Within DFT-PBEsol, tetragonal InN3ScY [#107] is found to have a lowest optical phonon at the zone centre (negative if imaginary) of 99.87 cm⁻¹.